DFT results

the study of doping limits (r²SCAN, against HSE06's band edges) gives delafossite InAgO2 a p-type pinning energy relative to the VBM of -0.38 eV and an n-type Fermi-level limit below E_C of -0.86 eV.

the study of doping limits (r²SCAN+rVV10, against HSE06's band edges) predicts that Al2GeSe4 (R-3m, #166) has a p-type pinning energy relative to the VBM of 0.43 eV, an n-type Fermi-level limit below E_C of 1.15 eV and a lower of the n-type and p-type doping limits of 0.43 eV.

the study of doping limits (r²SCAN, against HSE06's band edges) gives CuYP2S6 (P21, #4) a p-type pinning energy relative to the VBM of 0.93 eV and an n-type Fermi-level limit below E_C of 1.84 eV.

the study of doping limits (r²SCAN+rVV10, against HSE06's band edges) predicts that Bi2Se2S (Pnma, #62) has a p-type pinning energy relative to the VBM of 0.23 eV and an n-type Fermi-level limit below E_C of 0.01 eV.

the study of doping limits (r²SCAN, against HSE06's band edges) predicts that KNaTaNbO6 (P42mc) has a p-type pinning energy relative to the VBM of 1.17 eV and an n-type Fermi-level limit below E_C of -0.66 eV.

the study of doping limits (r²SCAN, against HSE06's band edges) predicts that Lu2Ba3O6 (I4/mmm, #139) has a p-type pinning energy relative to the VBM of 0.41 eV and an n-type Fermi-level limit below E_C of 0.18 eV.

the study of doping limits (r²SCAN+rVV10, against HSE06's band edges) predicts that NiSb23O33(OH)3·H2O (P1, #1) has a p-type pinning energy relative to the VBM of 1.15 eV and an n-type Fermi-level limit below E_C of 0.99 eV.

the study of doping limits (r²SCAN+rVV10, against HSE06's band edges) predicts that Ge6Ir4Te3Se3 (R-3, #148) has a p-type pinning energy relative to the VBM of -0.55 eV and an n-type Fermi-level limit below E_C of 0.66 eV.

the study of doping limits (r²SCAN+rVV10, against HSE06's band edges) gives CuRbTe (P63/mmc, #194) a p-type pinning energy relative to the VBM of -1.06 eV and an n-type Fermi-level limit below E_C of 1.11 eV.

the study of doping limits (r²SCAN, against HSE06's band edges) predicts that Zn2SeS (R3m, #160) has a p-type pinning energy relative to the VBM of -0.49 eV, an n-type Fermi-level limit below E_C of -0.04 eV and a larger of the n-type and p-type doping limits of -0.04 eV.

the study of doping limits (r²SCAN, against HSE06's band edges) gives Sn2Ge5Si (I-4, #82) a p-type pinning energy relative to the VBM of -1.39 eV.

the study of doping limits (r²SCAN+rVV10, against HSE06's band edges) gives Ga2MgTe4 (R-3m, #166) a p-type pinning energy relative to the VBM of -0.11 eV and an n-type Fermi-level limit below E_C of 0.10 eV.

the study of doping limits (r²SCAN, against HSE06's band edges) predicts that GaZn2LiO4 (Pmn21, #31) has a p-type pinning energy relative to the VBM of 1.45 eV and an n-type Fermi-level limit below E_C of -0.31 eV.

the study of doping limits (r²SCAN+rVV10, against HSE06's band edges) predicts that GaIn4As5 (I-4m2, #119) has a p-type pinning energy relative to the VBM of -0.64 eV and an n-type Fermi-level limit below E_C of -1.01 eV.

the study of doping limits (r²SCAN+rVV10, against HSE06's band edges) gives Sn7Ca3Sr6Se16 (Pm-3n, #223) a p-type pinning energy relative to the VBM of -0.81 eV and an n-type Fermi-level limit below E_C of 0.40 eV.

the study of doping limits (r²SCAN+rVV10, against HSE06's band edges) predicts that Sr3BSbN2 (Pm-3m, #221) has a p-type pinning energy relative to the VBM of 0.21 eV and an n-type Fermi-level limit below E_C of -0.29 eV.

the study of doping limits (r²SCAN, against HSE06's band edges) predicts that CuZn2ScO4 (P-3m1) has a p-type pinning energy relative to the VBM of -0.03 eV and an n-type Fermi-level limit below E_C of 1.17 eV.

the study of doping limits (r²SCAN, against HSE06's band edges) gives ZrBaN2 (P4/nmm, #129) a p-type pinning energy relative to the VBM of 0.44 eV and an n-type Fermi-level limit below E_C of -0.97 eV.

the study of doping limits (r²SCAN, against HSE06's band edges) predicts that CuYS2 (Pnma, #62) has a p-type pinning energy relative to the VBM of 0.49 eV and an n-type Fermi-level limit below E_C of 1.24 eV.

the study of doping limits (r²SCAN, against HSE06's band edges) predicts that Pb2HfO6 (P42/mnm) has a p-type pinning energy relative to the VBM of 0.79 eV and an n-type Fermi-level limit below E_C of -1.18 eV.

the study of doping limits (r²SCAN, against HSE06's band edges) gives HfAl4C4 (P-3m1) a p-type pinning energy relative to the VBM of 0.10 eV and an n-type Fermi-level limit below E_C of -1.19 eV.

the study of doping limits (r²SCAN, against HSE06's band edges) predicts that ZnSc4In2SnS12 (P21) has a p-type pinning energy relative to the VBM of 1.30 eV, an n-type Fermi-level limit below E_C of 0.98 eV and a lower of the n-type and p-type doping limits of 0.98 eV.

the study of doping limits (r²SCAN, against HSE06's band edges) gives AlCd2AgTe4 (I-4, #82) a p-type pinning energy relative to the VBM of 0.34 eV and an n-type Fermi-level limit below E_C of 0.43 eV.

the study of doping limits (r²SCAN, against HSE06's band edges) gives B2AsP (Pmc21, #26) a p-type pinning energy relative to the VBM of -1.28 eV and an n-type Fermi-level limit below E_C of -0.38 eV.

the study of doping limits (r²SCAN, against HSE06's band edges) gives ZnMgO2 (I-42d, #122) a p-type pinning energy relative to the VBM of 0.12 eV and an n-type Fermi-level limit below E_C of -1.33 eV.

the study of doping limits (r²SCAN, against HSE06's band edges) gives ZnLa2P4 (P21, #4) a p-type pinning energy relative to the VBM of 0.49 eV.

the study of doping limits (r²SCAN, against HSE06's band edges) predicts that Zn4AsS2Cl (I-4, #82) has a p-type pinning energy relative to the VBM of 1.15 eV, an n-type Fermi-level limit below E_C of 1.06 eV and a lower of the n-type and p-type doping limits of 1.06 eV.

the study of doping limits (r²SCAN, against HSE06's band edges) predicts that Cd2Al2O5 (Cc) has a p-type pinning energy relative to the VBM of 0.84 eV and an n-type Fermi-level limit below E_C of -0.36 eV.

the study of doping limits (r²SCAN+rVV10, against HSE06's band edges) gives KSiTe (Fm-3, #202) a p-type pinning energy relative to the VBM of 0.51 eV, an n-type Fermi-level limit below E_C of -0.75 eV and a lower of the n-type and p-type doping limits of -0.75 eV.

the study of doping limits (r²SCAN, against HSE06's band edges) gives Sb2O5 (C2/c, #15) a p-type pinning energy relative to the VBM of 1.24 eV and an n-type Fermi-level limit below E_C of -1.49 eV.

the study of doping limits (r²SCAN+rVV10, against HSE06's band edges) predicts that HfSe2S (P21/m, #11) has a p-type pinning energy relative to the VBM of -0.35 eV and an n-type Fermi-level limit below E_C of -0.51 eV.

the study of doping limits (r²SCAN, against HSE06's band edges) predicts that BaZrO3 (I4/mcm) has a p-type pinning energy relative to the VBM of 0.89 eV and an n-type Fermi-level limit below E_C of -0.67 eV.